Calculated properties

V3AlC2 (P6_3/mmc)
functional: r2SCAN
resistivity rise at 300 K: 0.51 % per K
resistivity at 77 K: 1.1 μΩ cm
resistivity of 8nm wire along best of three axes at 300 K: 29 μΩ cm
current weighted mean free path at 300 K: 6.9 nm
Drude lifetime at 300 K: 18 fs
electronic thermal conductivity by Wiedemann Franz at 300 K: 31 W/(m K)

YIr3B2 (P6/mmm)
functional: r2SCAN
resistivity rise at 300 K: 0.36 % per K
resistivity at 77 K: 10 μΩ cm
resistivity of 8nm wire along best of three axes at 300 K: 35 μΩ cm
current weighted mean free path at 300 K: 4.4 nm
Drude lifetime at 300 K: 5.2 fs
electronic thermal conductivity by Wiedemann Franz at 300 K: 15 W/(m K)